We ran optB86b-vdW on Sc₃CrO₆ (space group #148) and found that its cell length a is 8.771 Å and its c lattice constant is 10.202 Å. In experiments on Sc3CrO6 (R-3), a = 8.82, c = 10.22 Å.